Simulation summary

Q: What does r²SCAN+rVV10 give for VIrCoAl (F-43m)?
A: The density of states N(E) averaged over approximately EF ± 0.4 eV is 0.387 states/eV per atom and the maximum spin magnetic moment on a single atom is 1.574 μB.